Calculated properties

MACE-MPA-0 (machine-learned potential) run on Mn7Fe (Fm-3m, cubic) finished: average volume per atom = 11.1 Å³/atom